{"formula": "Ta2GaC MAX phase", "sg": "P63/mmc", "case": "(0001) surface", "xc": "r2SCAN meta-GGA", "remark": "on the Ta side of (0001), with the saddle 0.24 eV below the gas", "ΔE‡_diss from NH3(g) (r²SCAN) [eV]": 0.00}
{"formula": "monoclinic Na2AgF4", "sg": "P2_1/c", "xc": "r2SCAN meta-GGA", "calculated density [g/cm³]": 4.06, "E_compound − E_competing phases [meV/atom]": -12, "atomization energy per atom [eV atom⁻¹]": 3.49}
{"formula": "orthorhombic SrGaAlS4", "sg": "Fddd", "xc": "r2SCAN meta-GGA", "magnetization M [μ_B/atom]": 0.00}
{"formula": "orthorhombic Mn3Pd5", "sg": "Cmmm", "xc": "r2SCAN meta-GGA", "heat of formation [eV atom⁻¹]": -0.48}